DFT results

* NbV2TiO8 (Immm): PBEsol magnetic moment 0.25 μB/atom
* ZrWO5 (Pm), +2% biaxial strain in the (001) plane: GW (G₀W₀@PBE) computed smallest direct gap 2.311 eV
* In2NP (P3m1): MACE-MPA-0 (machine-learned potential) average volume per atom 20.6 Å³/atom
* In3AlGa2P6 (P31m): PBEsol second-order elastic constant C13 38.56 GPa, second-order elastic constant C33 157.0 GPa, second-order elastic constant C44 31.69 GPa, VRH Poisson's ratio 0.279, HV (empirical estimate) 5.807 GPa, isotropic aggregate VP 5.435 km s⁻¹
* hcp Nb: PBE density of states within about 0.2 eV of the Fermi energy 1.352 states/eV per atom, mean carrier speed at the Fermi energy 4.921 10⁵ m/s
* α-NiS: SevenNet-l3i5 (machine-learned potential) lowest optical phonon frequency at Γ (imaginary shown as negative) 98.54 cm⁻¹
* ordered Hf1.5Zr0.5N (Immm): PBE density of states within about 0.4 eV of the Fermi energy 0.437 states/eV per atom, energy relative to the Amm2 ordering 0.085 meV atom⁻¹
* HfSSe, sheet, +1.6% biaxial strain in its plane: LDA ionisation energy 5.98 eV
* ZnKCO3F (P-6m2): HSE06@PBE computed energy band gap 3.16 eV
* 10H-ZnS (P63mc): PBEsol+D3(BJ) average electron effective mass 0.17 m_0; vs experiment: ZnS (hexagonal (C6v)): electron mass = 0.28 m_e (single crystal)
* CdGeN2 (P3m1), ε_biax = +1% in the (0001) plane: PET-OMat-S (machine-learned potential) energy difference ΔE with respect to the unstrained lattice 1.595 meV atom⁻¹, direction-averaged in-plane stress σip (positive for tension) 1.745 GPa
* Fe4SrO7 (C2/c): PBE+U average volume per atom 15.4 Å³/atom
* rhombohedral GaLaO3, initialized in the R3c phase: vdW-DF-cx formation enthalpy -2.93 eV atom⁻¹
* TaRuBa2O6 (P4/mmm), ε_biax = +3% in the (001) plane: PBEsol magnetic moment 0.13 μB/atom
* NiCo2RuSi8 (R3m): MACE-MPA-0 (machine-learned potential) second-order elastic constant C44 47.53 GPa
* PtAuCuAl (Pmmm), at 9 GPa: PBEsol average volume per atom 13.6 Å³/atom